{"formula": "SrSn3Te4", "sg": "Pm-3m", "xc": "LDA", "G_H [GPa]": 25.23, "E_VRH [GPa]": 64.52, "ω_max(Γ) of the simulation cell [cm-1]": 165.2, "isotropic Poisson ratio (VRH)": 0.279, "longitudinal sound velocity v_l (polycrystalline) [km s⁻¹]": 3.615, "polycrystalline transverse sound velocity [km s⁻¹]": 2.003}
{"formula": "Sn3Se2Te", "sg": "#164", "xc": "PET-OMAD-S (machine-learned potential)", "G_H [GPa]": 23.05, "E_VRH [GPa]": 59.32, "elastic constant C11 [GPa]": 76.11, "elastic constant C12 [GPa]": 22.47, "elastic constant C13 [GPa]": 39.50, "elastic constant C33 [GPa]": 61.81}